First-principles data

Compound	Symmetry	System	Theory	Remark	Result	experiment
ScPb2PS6	Fm-3m	-	LAK	-	mean density of states in a window of roughly ±0.2 eV centred on E_F 0.341 states/eV per atom	-
KMo2AgC2	P-6m2	-0.75% uniaxial strain along [0001]	RPBE	-	mean density of states in a window of roughly ±0.2 eV centred on E_F 0.643 states/eV per atom; strain energy 0.412 meV per atom; uniaxial normal stress (compression negative) -1.162 GPa	-
TiHfCN	P4/mmm	(001)-plane biaxial strain: +0.5%	optB88-vdW	-	mean density of states in a window of roughly ±0.2 eV centred on E_F 0.294 states/eV per atom; average band velocity magnitude at E_F 6.641 10⁵ m/s; strain energy 1.144 meV per atom; mean in-plane normal stress in the tension-positive convention 3.212 GPa	-
Hf2N	P42/mnm	at 8 GPa	DFT-PBEsol	-	mean density of states in a window of roughly ±0.2 eV centred on E_F 0.414 states/eV per atom	-
ZrW2TiSi4	Pm	-	DFT-PBEsol	-	mean density of states in a window of roughly ±0.2 eV centred on E_F 0.649 states/eV per atom	-
Zr4CN3	Cmmm	uniaxial strain ε = -1% along [001]	DFT-PBEsol	-	mean density of states in a window of roughly ±0.2 eV centred on E_F 0.283 states/eV per atom	-
AgRu3	Pm-3m	-	DFT (LDA)	-	mean density of states in a window of roughly ±0.2 eV centred on E_F 2.027 states/eV per atom; average band velocity magnitude at E_F 2.760 10⁵ m/s; largest local spin magnetic moment μ_spin 0.001 μ_B	-
LaRu3SiSb	P-6m2	uniaxial strain ε = +1.6% along [1-100]	DFT-PBEsol	-	mean density of states in a window of roughly ±0.2 eV centred on E_F 0.801 states/eV per atom; strain energy 2.202 meV per atom; uniaxial normal stress (compression negative) 2.510 GPa	-
Ga2Sb2SeTe5	Cm	-	r2SCAN+rVV10	-	mean density of states in a window of roughly ±0.2 eV centred on E_F 0.325 states/eV per atom	-
Pb2NiN2	I4/mmm	at 8 GPa	DFT (LDA)	-	mean density of states in a window of roughly ±0.2 eV centred on E_F 0.828 states/eV per atom	-
orthorhombic nickel monosilicide	Pnma	(001)-plane biaxial strain: +2.4%	DFT-PBEsol	-	mean density of states in a window of roughly ±0.2 eV centred on E_F 0.261 states/eV per atom	-
Au2Ga	I4/mmm	-	LAK	-	mean density of states in a window of roughly ±0.2 eV centred on E_F 0.304 states/eV per atom; average band velocity magnitude at E_F 11.04 10⁵ m/s	-
VWS2Se2	-	2D form	PBE+rVV10L	doubtful: the average over energy may be far from the value at the Fermi level itself, and can even change the other way	mean density of states in a window of roughly ±0.2 eV centred on E_F 0.470 states/eV per atom	-
Ni3CoN	R3m	-	DFT-PBEsol	-	mean density of states in a window of roughly ±0.2 eV centred on E_F 1.088 states/eV per atom; electron spin polarization in an energy window around E_F -15.36 %; largest local spin magnetic moment μ_spin 0.279 μ_B	-
Ta2NbMoC4	C2/m	-	revPBE	-	mean density of states in a window of roughly ±0.2 eV centred on E_F 0.314 states/eV per atom	-
AgCuCoSn	F-43m	-	DFT-r2SCAN	-	mean density of states in a window of roughly ±0.2 eV centred on E_F 0.289 states/eV per atom; average band velocity magnitude at E_F 7.935 10⁵ m/s; electron spin polarization in an energy window around E_F -13.40 %; largest local spin magnetic moment μ_spin 1.645 μ_B	-
Hf4ZrN5	R-3m	(010)-plane biaxial strain: +2%	AM05	-	mean density of states in a window of roughly ±0.2 eV centred on E_F 0.304 states/eV per atom; strain energy 15.19 meV per atom; mean in-plane normal stress in the tension-positive convention 10.14 GPa	-
WNi2Al	Fm-3m	-	DFT-PBEsol	-	mean density of states in a window of roughly ±0.2 eV centred on E_F 0.649 states/eV per atom; average band velocity magnitude at E_F 3.906 10⁵ m/s	-
TaNbN2	P3m1	-	WC	-	mean density of states in a window of roughly ±0.2 eV centred on E_F 0.252 states/eV per atom; average band velocity magnitude at E_F 3.269 10⁵ m/s	-
Mn3Ge	P6_3/mmc	-	DFT (LDA)	-	mean density of states in a window of roughly ±0.2 eV centred on E_F 1.451 states/eV per atom; electron spin polarization in an energy window around E_F 52.75 %; largest local spin magnetic moment μ_spin 1.231 μ_B	ordered moment = 2.4 μB (D0_19, for Mn, 77 K, composition Mn3.4Ge)
MnWF6	R-3	-	DFT-PBE	-	mean density of states in a window of roughly ±0.2 eV centred on E_F 0.821 states/eV per atom; electron spin polarization in an energy window around E_F -100 %; largest local spin magnetic moment μ_spin 4.152 μ_B	-
PtNiSi2	Pmc2_1	-	DFT-r2SCAN	-	mean density of states in a window of roughly ±0.2 eV centred on E_F 0.236 states/eV per atom	-
post-perovskite calcium iridate	-	under 16 GPa	DFT-PBEsol	doubtful	mean density of states in a window of roughly ±0.2 eV centred on E_F 0.607 states/eV per atom; largest local spin magnetic moment μ_spin 0.143 μ_B	-
WCrB8	C2/m	-	DFT (LDA)	-	mean density of states in a window of roughly ±0.2 eV centred on E_F 0.110 states/eV per atom	-
rock-salt technetium mononitride	-	-	AM05	-	mean density of states in a window of roughly ±0.2 eV centred on E_F 1.043 states/eV per atom; average band velocity magnitude at E_F 4.137 10⁵ m/s	-
Zr2CrN	P63/mmc	-	DFT-PBEsol	-	mean density of states in a window of roughly ±0.2 eV centred on E_F 0.610 states/eV per atom; electron spin polarization in an energy window around E_F -0.73 %; largest local spin magnetic moment μ_spin 2.254 μ_B	-
Fe2SeTe	P4mm	(001)-plane biaxial strain: -2.4%	rev-vdW-DF2	-	mean density of states in a window of roughly ±0.2 eV centred on E_F 0.703 states/eV per atom; average band velocity magnitude at E_F 2.752 10⁵ m/s; electron spin polarization in an energy window around E_F 3.00 %; largest local spin magnetic moment μ_spin 1.799 μ_B; strain energy 12.01 meV per atom; mean in-plane normal stress in the tension-positive convention -4.298 GPa	-
W3Ta3PtAg	Pmmm	-	DFT-PBEsol	-	mean density of states in a window of roughly ±0.2 eV centred on E_F 0.815 states/eV per atom; arithmetic mean of the Voigt and Reuss shear moduli 75.92 GPa; modulus of elasticity (Hill average) 207.3 GPa; polycrystalline Poisson's ratio ν (Hill average) 0.365; v_L (polycrystal) 4.484 km s⁻¹; polycrystalline transverse sound velocity 2.068 km s⁻¹	-
WMoN2	P3m1	(0001)-plane biaxial strain: -2%	DFT-PBE	-	mean density of states in a window of roughly ±0.2 eV centred on E_F 0.351 states/eV per atom; strain energy 19.86 meV per atom; mean in-plane normal stress in the tension-positive convention -15.93 GPa	-
WMo3N4	C2/m	-	DFT-PBE	-	mean density of states in a window of roughly ±0.2 eV centred on E_F 0.456 states/eV per atom; arithmetic mean of the Voigt and Reuss shear moduli 226.6 GPa; modulus of elasticity (Hill average) 560.3 GPa; polycrystalline Poisson's ratio ν (Hill average) 0.237; v_L (polycrystal) 7.782 km s⁻¹; polycrystalline transverse sound velocity 4.571 km s⁻¹	-
SrCaRu2O6	P4/mmm	under 12 GPa	DFT-r2SCAN	doubtful	mean density of states in a window of roughly ±0.2 eV centred on E_F 0.200 states/eV per atom; largest local spin magnetic moment μ_spin 1.048 μ_B	-
Ti2Nb3N5	P-6m2	-	DFT-PBE	-	mean density of states in a window of roughly ±0.2 eV centred on E_F 0.483 states/eV per atom	-